## Cu diffusion along the Σ13 (510)[001] symmetric tilt grain boundary in fcc Al
RPBE results
remark: the same calculation in r2SCAN missed its lab check; may depend on the cell's width
migration barrier of the Cu interstitial or interstitialcy (along [1-50]): 1.22 eV

## Cu atom migration along the coincidence-matched Ir(111)/TiN(111) heterointerface with N-terminated TiN, 16:13 heterointerface supercell, azimuthal angle 13.9°, misfit strain of 0.8% and 0.8% accommodated in TiN
r²SCAN results
remark: this method missed its lab check; an idealized interface
migration barrier of the Cu interstitial or interstitialcy (along [-101]): 1.69 eV
migration barrier of the Cu interstitial or interstitialcy (along [1-21]): 1.69 eV